DFT results

According to RPBE ΔSCF on r2SCAN+rVV10 geometries, a surface Ru atom (bonded to 2 H and 9 Ru, and to Hf of the adsorbate; level with the adsorbate-free surface's top heavy atom; one of 2 alike) beside reacted Hf(OEt)4 (turned into C8H21HfO4 (with H from the slab, on Ru)) on Ru(0001) surface with a monolayer of hydrogen adsorbed at fcc hollow sites (adsorbed at a surface density of 0.63 × 10¹⁴ per cm²) (remark: its lab check passed, but had no case like this; other products may be lower) has a core-level Ru 3d5/2 binding energy (from the Fermi level, calibrated to one measured line) of 279.70 eV and a core-level Ru 3d5/2 binding-energy shift (relative to the substrate's own line) of -0.29 eV.